First-principles data

[DFT-PBEsol] Cd2Zn5S4Se3 (space group R3m): volume = 22 Å³/atom
[DFT-PBEsol] Mg2Pt5Cu (space group I4/mmm, #139): energy of formation = -0.5 eV/atom
[hybrid DFT (HSE06)] Ti2HfIn (space group Cmmm, #65): density of states within about 0.4 eV of the Fermi level = 0.767 states/eV per atom, highest zone-centre vibration of the computed cell = 263.6 cm⁻¹
[r2SCAN+D3(BJ)-ATM] Na2SnCl5F (space group Cm, #8): volume = 23 Å³/atom
[DFT (r2SCAN)] Zr2RuPd (space group Fm-3m): volume = 18 Å³/atom
[hybrid DFT (HSE06)] VMn3 (space group Pm-3m, #221): computed band gap = 0.0 eV
[optB88-vdW] TaGe (space group I41/amd) (remark: doubtful: it includes the strain energy of another functional's geometry): energy of formation = 0.1 eV/atom
[hybrid DFT (HSE06)] LuWN3 (space group Pm, #6): mean electron mass = 0.32 m_e
[DFT (r2SCAN)] Cd2Be2S3Se (space group Amm2), at 10 GPa: lowest optical phonon at the zone centre (negative if imaginary) = 38.73 cm⁻¹, mean electronic relative permittivity = 5.724, long-wavelength refractive index (mean over directions) = 2.392
[DFT (r2SCAN)] BaMgAl3 (space group I-4m2, #119), +2% strain applied along the [100] axis: volume = 25 Å³/atom
[DFT-PBEsol] CaF2-type nickel disilicide: density of states within about 0.2 eV of the Fermi level = 0.295 states/eV per atom, mean Fermi velocity = 6.591 10⁵ m/s
[AM05] ScAuO2 (space group P6_3/mmc, #194), +0.5% biaxial strain parallel to (0001): mean electron mass = 0.60 m_e
[DFT (r2SCAN)] NaGaGeSeS3 (space group P1, #1): volume = 25 Å³/atom
[SevenNet-0+D3(BJ) (machine-learned potential)] ZnAlAsSe (space group R3m, #160): lowest optical phonon at the zone centre (negative if imaginary) = 66.75 cm⁻¹
[PET-MAD-S 1.6+D3(BJ) (machine-learned potential)] Ag2CdSiTe4 (space group I-42m, #121): energy of formation = -0.2 eV/atom
[PET-MAD-S 1.6 (machine-learned potential)] HgGa4P4Se (space group R3m, #160): volume = 22 Å³/atom
[SevenNet-l3i5 (machine-learned potential)] RbCd2BO3Br2 (space group R32, #155): shear modulus (Hill average) = 8.20 GPa, Young's modulus (Hill average) = 21.76 GPa, elastic constant C11 = 48.82 GPa, elastic constant C12 = 19.99 GPa, elastic constant C13 = 13.13 GPa, elastic constant C33 = 20.01 GPa
[MACE-MPA-0 (machine-learned potential)] Mg4InGaAs2N8 (space group Pm, #6): volume = 13 Å³/atom
[PET-OMAD-S (machine-learned potential)] Pb4MgSe5 (space group R-3m, #166): energy of formation = -0.7 eV/atom
[HISS] Mg3Te2S (space group Cc): computed band gap = 3.6 eV
[PET-OMat-S (machine-learned potential)] InGa5AlP7 (space group R3m, #160) (remark: without LO-TO splitting): top optical phonon = 444 cm-1
[DFT-PBEsol] cesium iodate (space group Pmn2_1, #31) (remark: doubtful): median energy of the optical transitions = 7.373 eV
[MVS] SrZnGa2O5 (space group C2, #5): mean electron mass = 0.29 m_e
[PET-OMat-S (machine-learned potential)] LaRh2In2B (space group P4/mmm): shear modulus (Hill average) = 45.57 GPa, Young's modulus (Hill average) = 119.5 GPa, elastic constant C11 = 207.8 GPa, elastic constant C12 = 67.09 GPa, elastic constant C13 = 67.99 GPa, elastic constant C33 = 140.8 GPa